DFT results

crystal & symmetry & system & lab value & theory & remark & electron effective mass [m₀] \\
\hline
SO3 (sulfuric anhydride) & P-42_1c, tetragonal & at 1 GPa & - & PBEsol+D3 & - & 1.16 \\
Zn7Se5Te2 & R3m, rhombohedral & - & - & PBEsol & - & 0.08 \\
Rb2TeBr2Cl2I2 & C2/m, monoclinic & -1.5% uniaxial strain along [010] & - & PBEsol & doubtful & 0.45 \\
Ag6AsPO8 & R3 & -3% biaxial strain in the (10-10) plane & - & r2SCAN & doubtful: the cells may differ in a second way, such as a distortion that only some of them made, so their differences needn't come from the stated change & 0.42 \\
C6FI2N3O6 & C2, monoclinic & - & - & r2SCAN+D3(BJ) & doubtful: two programs disagree under rVV10 & 3.34 \\
C5H13Cl3N2Zn & P2_1, monoclinic & at 2 GPa & - & r2SCAN+D3(BJ) & - & 1.26 \\
andalusite (Al2SiO5) & - & +3.6% shear strain between [100] and [001] & - & optPBE-vdW & doubtful: the differences between the cells may be largely numerical noise or rounding & 0.47 \\
KCuF6 & R-3 & - & - & r2SCAN & doubtful & 6.03 \\
CuScTe2 & I-42d, tetragonal & - & - & PBEsol & - & 1.50 \\
YSeCl & Pmmn, orthorhombic & - & - & LDA & doubtful & 0.58 \\
C4H6N2O4 & P-1, triclinic & at 1 GPa & - & TASK & doubtful & 4.90 \\
LiH3O2 & C2/m & -0.75% biaxial strain in the (001) plane & - & r2SCAN-L & - & 0.57 \\
C17H22B10 & P-1, triclinic & at 0.5 GPa & - & TASK & doubtful & 5.82 \\
LaClAt2 & R3m, rhombohedral & - & - & N12-SX & - & 0.68 \\
ZrTiGe2O8 & I-4, tetragonal & +2.4% biaxial strain in the (001) plane & - & optB88-vdW & doubtful & 7.57 \\
C4H4I2ZnN2 & Imma, orthorhombic & - & - & r2SCAN+D3(BJ) & - & 1.58 \\
CsNaMnH6 & F-43m, cubic & - & - & LDA & - & 2.55 \\
WO3 (tungstic oxide) & P-42_1m, tetragonal & +1% biaxial strain in the (110) plane & unstrained WO3 (P21/c): electron mass = 0.9 m_e (298 K, approximate value) & PBEsol & doubtful & 0.32 \\
Li2SnO3 (lithium stannate) & Cmc2_1, orthorhombic & - & - & mBJ & - & 0.65 \\
In4AlP3As2 & Imm2, orthorhombic & - & - & r2SCAN & - & 0.08 \\
ScB2YN4 & Pmm2, orthorhombic & - & - & r2SCAN & - & 0.55 \\
Sc3BN4 & Imm2 & - & - & PBEsol & doubtful & 0.50 \\
NaHSe (sodium hydrogen selenide) & P2_1/m, monoclinic & +0.75% shear strain between [001] and [010] & - & r2SCAN & - & 0.30 \\
C24H16 & P2_1, monoclinic & - & - & HISS & - & 3.18 \\